First-principles data

At the HSE06 level, the hafnium-fluorine pair (Hf_Si–F_i) in low quartz (SiO2) (net magnetization 0 μB (q = +1), 1 μB (q = 0), metastable geometry for q = +1) (remark: the same atoms are lower as another defect) shows a (+/0) defect level above the top of the valence band of 0.34 eV and a (+/0) defect level below the bottom of the conduction band of 7.48 eV.